| Crystal | Symmetry | Functional | Result |
|---|---|---|---|
| ScCo3B2 | P6/mmm | r²SCAN | unscreened free-carrier plasma energy ħω_p 3.04 eV; energy of the lowest-lying plasmon 16.05 eV; LSPR quality factor −ε′/ε″ (λ = 633 nm) 0.11; absorptance averaged over the solar spectrum in the opaque limit 44 %; luminous transmittance T_lum for a 10 nm thin film 27 %; mean interband ε″ (800–2500 nm) 36 |
| intermetallic FeIr₂Pt | No. 119 | r²SCAN | unscreened free-carrier plasma energy ħω_p 4.19 eV; lowest bare plasma energy over all polarisations 4.05 eV; LSPR quality factor −ε′/ε″ (λ = 633 nm) 0.02; absorptance averaged over the solar spectrum in the opaque limit 32 %; luminous transmittance T_lum for a 10 nm thin film 9 %; width of the hyperbolic region 0.00 eV |
| intermetallic YNiPb | No. 62 | r²SCAN | unscreened free-carrier plasma energy ħω_p 3.55 eV; lowest bare plasma energy over all polarisations 3.20 eV; energy of the lowest-lying plasmon 13.95 eV; absorptance averaged over the solar spectrum in the opaque limit 50 %; luminous transmittance T_lum for a 10 nm thin film 31 %; width of the hyperbolic region 0.00 eV |
| intermetallic Au₈Zn₂Ga | No. 12 | r²SCAN | unscreened free-carrier plasma energy ħω_p 6.77 eV; lowest bare plasma energy over all polarisations 6.24 eV; LSPR quality factor −ε′/ε″ (λ = 633 nm) 1.1; absorptance averaged over the solar spectrum in the opaque limit 24 %; luminous transmittance T_lum for a 10 nm thin film 29 %; width of the hyperbolic region 0.00 eV |
| Heusler InCu₂Nd | - | r²SCAN | unscreened free-carrier plasma energy ħω_p 4.43 eV; energy of the lowest-lying plasmon 12.44 eV; absorptance averaged over the solar spectrum in the opaque limit 46 %; luminous transmittance T_lum for a 10 nm thin film 23 %; mean interband ε″ (800–2500 nm) 25 |
| HfAl₂Ge (hafnium aluminum germanide) | No. 139 | r²SCAN | unscreened free-carrier plasma energy ħω_p 5.05 eV; lowest bare plasma energy over all polarisations 4.74 eV; energy of the lowest-lying plasmon 17.80 eV; absorptance averaged over the solar spectrum in the opaque limit 41 %; luminous transmittance T_lum for a 10 nm thin film 12 %; width of the hyperbolic region 0.00 eV |
| Ba₂Au₃InSb₄ (barium gold indium antimonide) | No. 115 | r2SCAN+rVV10 | unscreened free-carrier plasma energy ħω_p 4.43 eV; lowest bare plasma energy over all polarisations 1.25 eV; energy of the lowest-lying plasmon 11.03 eV; absorptance averaged over the solar spectrum in the opaque limit 46 %; luminous transmittance T_lum for a 10 nm thin film 27 %; width of the hyperbolic region 0.17 eV |
| YAlSi (yttrium aluminum silicide) | No. 63 | r²SCAN | unscreened free-carrier plasma energy ħω_p 4.31 eV; lowest bare plasma energy over all polarisations 3.13 eV; energy of the lowest-lying plasmon 15.39 eV; absorptance averaged over the solar spectrum in the opaque limit 45 %; luminous transmittance T_lum for a 10 nm thin film 21 %; width of the hyperbolic region 0.00 eV |
| intermetallic HfZrZnAl | No. 119 | r²SCAN | unscreened free-carrier plasma energy ħω_p 4.05 eV; lowest bare plasma energy over all polarisations 2.93 eV; energy of the lowest-lying plasmon 16.27 eV; LSPR quality factor −ε′/ε″ (λ = 633 nm) 0.01; absorptance averaged over the solar spectrum in the opaque limit 43 %; luminous transmittance T_lum for a 10 nm thin film 28 % |
| intermetallic TiNiZn₃ | No. 221 | r²SCAN | unscreened free-carrier plasma energy ħω_p 2.84 eV; energy of the lowest-lying plasmon 13.76 eV; absorptance averaged over the solar spectrum in the opaque limit 44 %; luminous transmittance T_lum for a 10 nm thin film 26 %; mean interband ε″ (800–2500 nm) 45 |
| intermetallic BaPdGa | No. 198 | r²SCAN | unscreened free-carrier plasma energy ħω_p 3.07 eV; energy of the lowest-lying plasmon 8.45 eV; absorptance averaged over the solar spectrum in the opaque limit 49 %; luminous transmittance T_lum for a 10 nm thin film 27 %; mean interband ε″ (800–2500 nm) 17 |
| SrPtSb (strontium platinum antimonide) | No. 109 | r2SCAN+rVV10 | unscreened free-carrier plasma energy ħω_p 3.66 eV; lowest bare plasma energy over all polarisations 3.39 eV; energy of the lowest-lying plasmon 1.18 eV; above-plasmon transparency window width 0.00 eV; LSPR quality factor −ε′/ε″ (λ = 633 nm) 0.18; absorptance averaged over the solar spectrum in the opaque limit 53 % |
| Ti3RhGe2 | Immm | r²SCAN | unscreened free-carrier plasma energy ħω_p 3.30 eV; lowest bare plasma energy over all polarisations 2.64 eV; energy of the lowest-lying plasmon 18.40 eV; LSPR quality factor −ε′/ε″ (λ = 633 nm) 0.05; absorptance averaged over the solar spectrum in the opaque limit 45 %; luminous transmittance T_lum for a 10 nm thin film 26 % |
| Fe7GaN2 | Fm-3m | r²SCAN | unscreened free-carrier plasma energy ħω_p 3.17 eV; energy of the lowest-lying plasmon 15.36 eV; absorptance averaged over the solar spectrum in the opaque limit 46 %; luminous transmittance T_lum for a 10 nm thin film 25 %; mean interband ε″ (800–2500 nm) 35 |
| intermetallic CoPdGa₂ | No. 123 | r²SCAN | unscreened free-carrier plasma energy ħω_p 6.11 eV; lowest bare plasma energy over all polarisations 5.46 eV; energy of the lowest-lying plasmon 18.07 eV; absorptance averaged over the solar spectrum in the opaque limit 44 %; luminous transmittance T_lum for a 10 nm thin film 36 %; width of the hyperbolic region 0.00 eV |
| Mn₂NiRhN (manganese nickel rhodium nitride) | No. 123 | r²SCAN | unscreened free-carrier plasma energy ħω_p 3.59 eV; lowest bare plasma energy over all polarisations 3.29 eV; energy of the lowest-lying plasmon 9.03 eV; absorptance averaged over the solar spectrum in the opaque limit 41 %; luminous transmittance T_lum for a 10 nm thin film 21 %; width of the hyperbolic region 0.00 eV |
| intermetallic MgRhIn | No. 131 | r²SCAN | unscreened free-carrier plasma energy ħω_p 6.05 eV; lowest bare plasma energy over all polarisations 4.33 eV; energy of the lowest-lying plasmon 12.45 eV; LSPR quality factor −ε′/ε″ (λ = 633 nm) 0.45; absorptance averaged over the solar spectrum in the opaque limit 39 %; luminous transmittance T_lum for a 10 nm thin film 52 % |
| Y₆C₂S | No. 12 | r²SCAN | unscreened free-carrier plasma energy ħω_p 2.38 eV; lowest bare plasma energy over all polarisations 1.05 eV; energy of the lowest-lying plasmon 13.11 eV; absorptance averaged over the solar spectrum in the opaque limit 56 %; luminous transmittance T_lum for a 10 nm thin film 49 %; width of the hyperbolic region 0.00 eV |
| Rh₄Zn₃Si (rhodium zinc silicide) | No. 166 | r²SCAN | unscreened free-carrier plasma energy ħω_p 5.65 eV; lowest bare plasma energy over all polarisations 5.41 eV; energy of the lowest-lying plasmon 19.58 eV; absorptance averaged over the solar spectrum in the opaque limit 42 %; luminous transmittance T_lum for a 10 nm thin film 26 %; width of the hyperbolic region 0.00 eV |
| intermetallic VCuAu₂ | No. 123 | r²SCAN | unscreened free-carrier plasma energy ħω_p 4.97 eV; lowest bare plasma energy over all polarisations 4.29 eV; LSPR quality factor −ε′/ε″ (λ = 633 nm) 0.40; absorptance averaged over the solar spectrum in the opaque limit 36 %; luminous transmittance T_lum for a 10 nm thin film 19 %; width of the hyperbolic region 0.00 eV |
| Hf₃MoB₄ (hafnium molybdenum boride) | No. 6 | r²SCAN | unscreened free-carrier plasma energy ħω_p 3.63 eV; lowest bare plasma energy over all polarisations 2.61 eV; energy of the lowest-lying plasmon 21.46 eV; absorptance averaged over the solar spectrum in the opaque limit 49 %; luminous transmittance T_lum for a 10 nm thin film 23 %; width of the hyperbolic region 0.00 eV |
| TaNi₁₂Ge₃ (tantalum nickel germanide) | No. 123 | r²SCAN | unscreened free-carrier plasma energy ħω_p 2.14 eV; lowest bare plasma energy over all polarisations 1.26 eV; energy of the lowest-lying plasmon 18.34 eV; LSPR quality factor −ε′/ε″ (λ = 633 nm) 0.43; absorptance averaged over the solar spectrum in the opaque limit 37 %; luminous transmittance T_lum for a 10 nm thin film 20 % |
| intermetallic Y₂RuGa₃ | No. 194 | r²SCAN | unscreened free-carrier plasma energy ħω_p 2.39 eV; lowest bare plasma energy over all polarisations 2.07 eV; energy of the lowest-lying plasmon 14.64 eV; absorptance averaged over the solar spectrum in the opaque limit 46 %; luminous transmittance T_lum for a 10 nm thin film 24 %; width of the hyperbolic region 0.00 eV |
| AlGe (aluminum germanide) | No. 8 | r²SCAN | unscreened free-carrier plasma energy ħω_p 6.00 eV; lowest bare plasma energy over all polarisations 1.59 eV; energy of the lowest-lying plasmon 15.33 eV; interband transition threshold 0.32 eV; absorptance averaged over the solar spectrum in the opaque limit 45 %; luminous transmittance T_lum for a 10 nm thin film 27 % |